Simulation summary

With r2SCAN+rVV10, we obtain for the band of the antisymmetric Si-H stretch of SiH2 bonded to two Ge (one mode per cell) at the reacting site after the step SiH2(g) → SiH2* (at the two atoms of one dimer (bare Ge and bare Ge)) on clean Si(001)-2×1 (2.4 nm² cell) (remark: the product may have lower forms) a mean length of the stretching bonds of 1.481 Å and a Cartesian force constant between the bond's two atoms (along the bond) of 17.2 eV/Å².
Calculations on the band of the symmetric N-H stretch of weakly hydrogen-bonded NH2 bonded to Si (2 modes per cell) at the reacting site before the step N-H* + SiMe3Cl → N-SiMe2Cl* + CH4 on β-Si3N4(0001) with 6.0 NH2 and 6.0 NH per nm² (1.5 nm² cell) with rev-vdW-DF2 yield a mean length of the stretching bonds of 1.021 Å.
Calculations on the band of the antisymmetric Mo-Cl stretch of Cl bonded to Mo (the lower in wavenumber of 2 such; one mode per cell) at the reacting site before the step O-MoCl4* + H2O + H2O → O-MoCl3(OH)* + HCl + H2O (earlier: MoCl5 binds at O-H and loses Cl as HCl) on SiO2(101) (α-cristobalite, 4.9 single silanols/nm²) (1.6 nm² cell) with rev-vdW-DF2 yield a mean length of the stretching bonds of 2.298 Å.